Simulation summary

formula  symmetry  method  remark  result  experimental value
CaAgBi  Pnma  r2SCAN+rVV10  -  Ca 3d projected DOS at the Fermi level (states/eV per Ca atom) 0.002; Ag 4d projected DOS at the Fermi level (states/eV per Ag atom) 0.001; Bi 6s projected DOS at the Fermi level (states/eV per Bi atom) 0.001; Bi 6p projected DOS at the Fermi level (states/eV per Bi atom) 0.007  -
TaRh₂Te₆  C2/m  r2SCAN+rVV10  -  average interband dielectric loss factor ε″ over the 800–2500 nm band 30  -
Y₂MgF₈  C2/m  r²SCAN  -  energy spacing of the two uppermost valence bands 0.11 eV  -
LiCaGdSe₃  C2/m  r2SCAN shifted to the HSE06 gap  -  refractive index extrapolated to infinite wavelength 2.45; high-frequency relative permittivity 6.02; index of refraction at 589 nm 2.66; static electronic birefringence 0.052; double refraction for 589 nm light 0.069; direct absorption edge (α = 1 μm⁻¹) 2.46 eV  -
CdInIO₆  P3̄1c  r²SCAN  -  mean atomic volume 13.0 A^3/atom  -
LaRu₂Si₂N  I4/mmm  r²SCAN  -  real part of the dielectric function at 633 nm 6.1; imaginary permittivity ε″ at 633 nm 12  -
PuVO₅  C2/c  r2SCAN+U  -  magnetic moment at the Pu site 2.71 μ_B  -
Sr₂MgUS₅  Cmc2₁  HSE06  -  calculated minimum direct energy gap 2.34 eV  -
Y₂Pd₃AgGa₄  P4̄m2  r²SCAN  metallic, and in good metals electrons carry most of the heat  Pugh's ratio B/G 5.92; longitudinal sound velocity vL 4.16 km s⁻¹; transverse elastic wave velocity vt 1.54 km s⁻¹; Debye velocity 1.75 km s⁻¹; TD 197 K; theoretical minimum κL 0.57 W/m-K  -
Ti5Ir4In  P4/mmm  r²SCAN  -  electric field gradient Vzz at In -12.4 ×10²¹ V/m²; quadrupole asymmetry parameter for indium 0.00; In quadrupolar coupling magnitude 232 MHz; highest-frequency In NQR line 38.7 MHz  -
cadmium telluride  Pmmn  HSE06  -  calculated band gap 1.69 eV  CdTe (F-43m): band gap 1.45 eV (298 K)
MgInTiCl₆  Cc  r2SCAN+U+rVV10  -  energy above the convex hull 19 meV/atom; volumetric mass density 2.73 g/cm^3  -
SrRh₂Sb₂  C2/m  r²SCAN  -  average Sr Bader charge 1.44 e; average Rh Bader charge -0.71 e; average Sb Bader charge -0.01 e  -
TbY3V4O16  C222  r²SCAN  -  electron effective mass 1.20 m₀  -
Zr2NbCu  P4/mmm  r²SCAN  -  Zr 4d projected DOS at the Fermi level (states/eV per Zr atom) 1.09; Nb 4d projected DOS at the Fermi level (states/eV per Nb atom) 1.15; Cu 3d projected DOS at the Fermi level (states/eV per Cu atom) 0.17  -
Ni₅Ga  C2/m  r²SCAN  -  Ni 3d projected DOS at the Fermi level (states/eV per Ni atom) 0.94; Ga 4s projected DOS at the Fermi level (states/eV per Ga atom) 0.081; Ga 4p projected DOS at the Fermi level (states/eV per Ga atom) 0.18  -
Sr₂CoFeO₆  I4/mmm  r2SCAN+U  -  volume-normalised absorption cross-section of a small spherical particle in water over 400–700 nm 24 μm²/μm³; volume-normalised absorption cross-section of a small spherical particle in water over 700–1350 nm 11 μm²/μm³  -
C13H19NO  Cc  r2SCAN+rVV10  -  mean atomic volume 8.1 A^3/atom  -
Rb₂Cd₂PoO₆  C2/m  r²SCAN  -  Rb 4p orbital occupancy per atom 6.0; occupied Rb 4p band centre relative to the VBM -9.66 eV; Cd 4d orbital occupancy per atom 10; occupied Cd 4d band centre relative to the VBM -6.32 eV; Po 6p orbital occupancy per atom 1.4; occupied Po 6p band centre relative to the VBM -4.11 eV  -
TbNiGe  Pnma  r²SCAN  -  density of states at the Fermi energy 0.59 per eV per atom  -
Zr₄C₂Sb  Cmcm  r²SCAN  -  unscreened plasma energy of the conduction electrons 2.81 eV; lowest unscreened intraband plasma energy over electric-field directions 2.22 eV; lowest bulk plasmon energy 18.18 eV; solar absorptance αs (opaque) 50 %; VLT (10 nm film) 34 %; width of the photon-energy range with hyperbolic dispersion 0.00 eV  -
PtUSe₄  P2/m  r2SCAN+rVV10  -  absolute value of the spin moment μS at the U site (SOC included) 1.51 μ_B  -
Sc₆AuAl₅  Cmmm  r²SCAN  -  mean Bader basin volume V_Bader of Sc 12.3 Å³; mean Bader basin volume V_Bader of Au 29.6 Å³; mean Bader basin volume V_Bader of Al 25.8 Å³  -
C₇H₁₅NO₃  P2₁  r2SCAN+rVV10  -  elastic stiffness constant C11 30.2 GPa; elastic stiffness constant C12 12.4 GPa; elastic stiffness constant C13 16.6 GPa; elastic stiffness constant C22 18.8 GPa; elastic stiffness constant C23 8.7 GPa; elastic stiffness constant C33 30.7 GPa  -
anti-rutile dititanium nitride  -  r²SCAN  -  Ti 3d orbital occupancy per atom 2.8; Ti 3d-band center vs. EF (occupied states) -2.08 eV; N 2p orbital occupancy per atom 4.1; N 2p-band center vs. EF (occupied states) -5.36 eV  -
LaAu3Zn4  P4/mmm  r²SCAN  -  La 5d projected DOS at the Fermi level (states/eV per La atom) 0.90; La 4f projected DOS at the Fermi level (states/eV per La atom) 0.14; Au 5d projected DOS at the Fermi level (states/eV per Au atom) 0.058; Zn 3d projected DOS at the Fermi level (states/eV per Zn atom) 0.006  -
NiMn₅(PO₄)₆  R3  r2SCAN+U  -  shear modulus G 63.8 GPa; modulus of elasticity in tension 158 GPa; Poisson's ratio 0.24; volumetric mass density 3.56 g/cm^3; incompressibility K 98.7 GPa; universal elastic anisotropy index 0.13  -
PmTeCl  P4/nmm  r2SCAN+rVV10  -  electron effective mass 0.38 m₀  -
CsTl₂UBr₆  P2₁/c  r2SCAN+U  -  VBM offset between the two spin channels 1.93 eV; conduction band edge splitting ΔEc between spin channels 0.06 eV  -
C₈H₁₁CdN₉O₁₀  P1̄  r2SCAN+rVV10  -  E_form -0.38 eV atom⁻¹  -
Zn₄MnSe₅  I4̄  r2SCAN+rVV10  -  shear modulus G 25.4 GPa; modulus of elasticity in tension 67.4 GPa; Poisson's ratio 0.33; volumetric mass density 5.15 g/cm^3; incompressibility K 65.1 GPa; universal elastic anisotropy index 0.85  Zn0.8Mn0.2Se (alloy, wurtzite, P63mc): density 5.0685 g/cm³ (X-ray density, X-ray diffraction)
CsMoF₇  Pa3̄  HSE06  -  calculated minimum direct energy gap 5.36 eV; calculated band gap with SOC 5.33 eV  -